compound  space group  system  theory  theoretical minimum direct energy gap [eV]
triclinic SrPb3Ga4O10  No. 1  -  HSE06  2.644
trigonal K6O2S  No. 162  at 3 GPa  HSE06  2.213